Computed values

Calculations on Cu on Pd(100), at 285 K and 0.05 ML/s with VASP (PBE) yield an Ea for step descent of 0.515 eV, a log10 of the island density in cm⁻² of 13.44, an uncovered seed fraction at 1 ML of 11.2 % and a fraction of atoms intermixed into the seed by exchange of 0.0 %.
Calculations on a (211)-oriented RhZn surface (Pm-3m, no. 221) with DFT-r2SCAN yield a surface energy per unit area of 2.12 J m⁻².
Calculations on a (021)-oriented Yb3SiO surface (Pnma, no. 62) with r²SCAN+rVV10 yield a surface energy per unit area of 1.35 J m⁻².
With DFT-PBE, we obtain for a (211)-oriented La5Tl3 surface (I4/mcm, no. 140) a vacuum work function of 2.71 eV.
Calculations on LiDyO2 (Pnma, no. 62) with DFT-r2SCAN yield a ρ of 6.76 g/cm^3 and an energy relative to competing phases of -11 meV/atom.
Calculations on CaY2CF4 (R-3m, no. 166) with DFT-HSE06 yield a total magnetic moment per atom of 0.00 μB per atom.
Calculations on GeH3(CN) with VASP (PBE-MBD) yield a Vm of 50.4 cm³/mol and a ρ of 2.02 g/cm^3.
With our DFT code (r²SCAN), we obtain for ZnO, doped with 10^15.3 cm⁻³ N, grown at 1000 °C with anion share 0.8 and 10^0 bar of hydrogen, annealed at 900 °C (remark: hydrogen from H2 or its compound with the anion, whichever gives it the lower chemical potential; an upper limit) a log₁₀(solubility/cm⁻³) of 10.00.
With DFT-r2SCAN, we obtain for K2H2TeO5 (P-1, no. 2) a total magnetic moment per atom of 0.00 μB per atom.
Calculations on Ni2ZnSi2 (P-3m1, no. 164) with DFT-r2SCAN yield a ρ of 6.37 g/cm^3, an energy relative to competing phases of 17 meV/atom, an atomization energy per atom of 4.40 eV atom⁻¹ and a DOS at the Fermi level of 0.22 per eV per atom.
Calculations on O-doped Al25Ga23N48 with HSE (32% exact exchange) yield an energy of formation from the unstrained binaries of 11 meV per cation.
Calculations on Ca2H2S3 (P-3m1, no. 164) with DFT-r2SCAN yield a calculated bandgap energy of 3.20 eV.
With VASP (PBEsol with hybrid band edges), we obtain for GaAs–42% GaP solid solution with 10^19.6 cm⁻³ Zn doping, grown at 600 °C (anion share 0.7) a log₁₀(p/cm⁻³) of 19.41, an acceptor transition level relative to the VBM of 0.0319 eV, a common logarithm of the compensating charge per cubic centimetre of 18.74 and a supersaturation in energy terms of 0.124 eV.
With r²SCAN+rVV10, we obtain for CsTi3Bi2Sb3 (P63/mmc) a calculated bandgap energy of 0.00 eV.
With DFT-r2SCAN, we obtain for Mg2HfNb6O11 (P-3m1, no. 164) a G-modulus of 96 GPa and a tensile modulus of 249 GPa.
With G0W0 from r²SCAN, we obtain for potassium hydrogen sulfide (I4/m, no. 87) (start: r²SCAN) a smallest direct energy gap from single-shot GW with r²SCAN orbitals and eigenvalues of 5.79 eV and a smallest vertical gap minus band gap by single-shot GW on r2SCAN orbitals of 0.00 eV.
Calculations on NaLaVO4 (P4/nmm, no. 129) with DFT-r2SCAN yield a ρ of 5.14 g/cm^3, an energy relative to competing phases of 36 meV/atom and an atomization energy per atom of 5.96 eV atom⁻¹.
Calculations on PbInF7 (P21, no. 4) with r²SCAN+rVV10, averaged at 300 K yield a direction-averaged hole mass of 22.71 m0.
Calculations on gallium oxychloride (Pmmn, no. 59) with r²SCAN+rVV10 yield a DOS effective mass of electrons mde of 0.37 m0, a lightest principal electron mass of 0.32 m0, a largest principal value of the conduction-band effective mass tensor of 0.44 m0, an interband spacing to the next-higher band at the electron band edge of 1.52 eV, a m*_DOS,h of 9.57 m0 and a mh* along the lightest direction of 1.25 m0.
With DFT-PBE, we obtain for a (111)-oriented C49 titanium disilicide surface (Cmcm, no. 63) a surface energy per unit area of 1.62 J m⁻².
With DD-r²SCANH with spin-orbit coupling, we obtain for InGa(BO3)2 (R-3) a calculated bandgap energy of 7.10 eV.
With DFT-r2SCAN, we obtain for BaY2O4 (Pnma) a total magnetic moment per atom of 0.00 μB per atom.
Calculations on YNi4Cd (F-43m, no. 216) with DFT-r2SCAN yield a ρ of 8.55 g/cm^3, an energy relative to competing phases of -33 meV/atom, an atomization energy per atom of 4.28 eV atom⁻¹ and a DOS at the Fermi level of 0.49 per eV per atom.
With HSE06+D3, we obtain for ZnIn2TeS3 (P2/m, no. 10) a calculated bandgap energy of 1.74 eV.
Calculations on CaPd9As (P4mm, no. 99) with DFT-r2SCAN yield an average volume per atom of 16.1 Å³ per atom.
Calculations on CaRhGe (P4/nmm, no. 129) with DFT-PBEsol yield a ρ of 6.04 g/cm^3 and a DOS at the Fermi level of 0.51 per eV per atom.
Calculations on the (116) surface of TiGa2 (I41/amd) with RPBE yield an adsorption energy of atomic hydrogen at the GGA-RPBE level of -0.32 eV, an adsorption energy of atomic nitrogen at the GGA-RPBE level of -1.10 eV and a hydrogen adsorption energy minus nitrogen adsorption energy calculated with the RPBE functional of 0.79 eV.
Calculations on GaN: the GaN(10−10) surface with 4 Mg added and 3 Ga removed, structure a82266 with DFT-r2SCAN yield an energy change from the start of -1.37 eV.
Calculations on Ba2CdAs2 (I4/mmm) with DFT-r2SCAN yield a formation energy from the elements of -1.04 eV atom⁻¹.
With r²SCAN+rVV10, we obtain for half-Heusler HfPtGe (F-43m, no. 216) a formation energy from the elements of -1.06 eV atom⁻¹.
Calculations on HfO2: polar orthorhombic HfO2 with 2 Si and 2 H added, and 2 Hf removed, structure 39e713 with DFT-r2SCAN yield an energy change from the start of -3.07 eV.
With our DFT code (PBEsol), we obtain for Si: silicon with 2 O and 1 S added, and 1 Si removed, in charge state +2, structure d380cc an energy change from the start of -1.37 eV.